DFT results

## transition state for conversion of TaBr5 and H2O2 into Ta(OOH)Br4 and HBr by homogeneous vapor-phase protonolysis, on the singlet potential energy surface
ωB97X-D3(BJ) results
r(Ta–Br) for the bond being broken: 2.84 Å
Mayer bond order of the scissile tantalum–bromine bond: 0.50
r(H–O) for the bond being broken: 1.44 Å
Mayer bond order of the scissile hydrogen–oxygen bond: 0.20
length of the forming Ta–O bond: 2.04 Å
Mayer bond order between the bond-forming Ta and O atoms: 0.89

## hydroxylated α-cristobalite SiO2(101) (single silanols, 4.9 OH/nm²), reaction Ge-O-H* + SiMe3(NMe2) → Ge-O-SiMe3* + HNMe2 (next cycle's ligand exchange; following O-H* + GeCl4 → O-GeCl3* + HCl and then O-GeCl3* + H2O → O-GeCl2(OH)* + HCl and then O-GeCl2(OH)* + H2O → O-GeCl(OH)2* + HCl and then O-GeCl(OH)2* + H2O → O-Ge(OH)3* + HCl; the grafted Ge is bonded to one O of the surface), periodic cell with a 1.63 nm² cross section
HSE06-D3(BJ)//r²SCAN+rVV10 results
remark: r2SCAN+rVV10 missed its lab check on barriers
E_act (adsorbed reactants → TS): 0.66 eV
E(TS) − E(separated reactants): -0.32 eV
ΔE‡_rev (adsorbed products → TS): 1.03 eV

## MgO (Fm-3m), S substitutional on O (SO), charge +3, spin 1/2, about C1 symmetry, nucleus: Mg with 5 O at 1.91 to 2.17 Å and 1 S at 2.35 Å, 2.35 Å from the atom with the most spin
PBEsol on HSE06 geometries results
remark: this charge is never the stable one
²⁵Mg NQCC: -4.42 MHz
spin density integrated over the atom's Voronoi cell: 0.012 electrons

## monoclinic ZrO2 (P21/c), Ni on Zr's site, charge -2, spin 1, about C1 symmetry, nucleus: O with 3 Zr at 2.11 to 2.21 Å and 1 Ni at 2.21 Å, 2.21 Å from the atom with the most spin
HSE06 results
¹⁷O principal hyperfine coupling constant (smallest in magnitude): -12.2 MHz
¹⁷O HFC principal value Aii (second largest in magnitude): -12.2 MHz
largest-magnitude principal value of the ¹⁷O hyperfine tensor: -21.0 MHz
core spin-polarisation contribution to A_iso(¹⁷O): 1.61 MHz

## a-InGaO (In:Ga = 1:5), Ga atom (bonded to 4 O at 1.83 to 1.86 Å), pristine, quenched model 5
r²SCAN with semicore states results
remark: such values missed their lab check; a learned potential made the glass
nuclear quadrupole coupling constant C_Q of ⁷¹Ga: 12.3 MHz

## wurtzite GaN, Si–vacancy complex (SiGa–VGa), total spin moment of 2 μB in the 0 charge state and 1 μB in the -1 charge state
r2SCAN results
remark: the spin is unsure; such values missed their lab check
E(q = 0, Req of q = -1) − E(q = 0, Req of q = 0): 0.36 eV
Huang–Rhys factor in charge state 0, starting from the geometry of charge state -1: 8.3
1D effective phonon energy ħΩ, charge 0, 0/-1 CCD: 32 meV
E(q = -1, Req of q = 0) − E(q = -1, Req of q = -1): 0.35 eV
Huang–Rhys factor in charge state -1, starting from the geometry of charge state 0: 7.3
1D effective phonon energy ħΩ, charge -1, 0/-1 CCD: 36 meV

## hydroxylated α-Al2O3(0001), with 15.3 bridging OH per nm², V atom (in Cl2OV; bonded to O and 2 Cl, and to 3 O of the surface) of the adsorbed product of the step O-H* + VOCl3 → O-VOCl2* + HCl, coverage 0.73 per nm²
r²SCAN ΔSCF on r²SCAN+rVV10 geometries results
remark: its lab check passed, but had no case like this; its calibration, in a metal, may not carry over; the product may have lower forms; less sure, as electrons probably drifted into a level that the hole pulls down; less sure for a transition metal in a compound
V 2p3/2 BE (vs. E_vac of the adsorbate-free surface, one-point calibration to experiment): 521.12 eV

## Al3Pt2 (P-3m1), isolated [10-10] nanowire with a diameter of 0.65 nm, made, 15-atom Al9Pt6 repeat unit
PBEsol on rescaled r²SCAN geometries results
remark: partly reconstructed from the ideal cut
electronic density of states at the Fermi energy, N(EF): 0.514 states/(eV atom)